Calculated properties

intermetallic Sr$_2$PtPd [Fm$\bar{3}$m, no. 225] | OFR2 | formation energy per atom: -0.60 eV atom⁻¹
NiAu [P4/nmm] | r2SCAN (remark: without LO-TO splitting) | highest-frequency Γ mode without LO–TO splitting: 250 1/cm
Zr$_3$Cu$_4$Si$_2$ (zirconium copper silicide) [P$\bar{6}$2m, no. 189] | r2SCAN+D3(BJ) | density of states within about 0.2 eV of the Fermi energy: 0.344 states/eV per atom
InAl4N2As3 [I-4m2], on the lattice of GaAl4N2As3 | PET-OMAD-S (machine-learned potential) | wavenumber of the lowest-lying optical phonon at the Brillouin zone centre (negative if imaginary): 35.60 1/cm
intermetallic TiV$_4$W [F$\bar{4}$3m, no. 216] | LAK | density of states within about 0.2 eV of the Fermi energy: 1.673 states/eV per atom
K$_4$Na$_3$LiS$_2$Se$_2$ [Fmm2, no. 42] | PET-OMAD-S (machine-learned potential) | bulk modulus B: 23 GPa
Sc$_2$Br$_4$ICl [Cm, no. 8] | rVV10 | formation energy per atom: -2.01 eV atom⁻¹
CaNi$_2$Si (calcium nickel silicide) [Pmmn, no. 59], in the BaNi$_2$Si lattice | PET-OMat-S (machine-learned potential) (remark: without LO-TO splitting) | highest-frequency Γ mode without LO–TO splitting: 360 1/cm
Cu3AlGa2O6 [C2/m] | MACE-MPA-0 (machine-learned potential) | volume: 11.1 Å3/atom
ordered W$_{0.5}$Mo$_{0.5}$Pt [P4/mmm, no. 123] | PBEsol | formation energy per atom: -0.25 eV atom⁻¹
Mn2Co3In [Cmmm] | PBEsol | wavenumber of the lowest-lying optical phonon at the Brillouin zone centre (negative if imaginary): 99.74 1/cm
Cu2Ba2STeSe [Cm], (001) in-plane biaxial strain of +1% | M06-2X | calculated bandgap: 4.03 eV
intermetallic Mg$_2$CoCu$_3$ [R$\bar{3}$m, no. 166] | PET-OMat-S (machine-learned potential) | volume: 14.0 Å3/atom
L12 TiPd$_3$ [Pm$\bar{3}$m, no. 221], (001) plane strained biaxially by +2% | MEAM (force field) (remark: without LO-TO splitting) | highest-frequency Γ mode without LO–TO splitting: 258 1/cm
AlBN$_2$ [Pm, no. 6], (100) plane strained biaxially by +3.6% | LDA | calculated bandgap: 1.53 eV
Mg2TaN3 [C2/c] | r2SCAN | electron effective mass: 0.61 m_e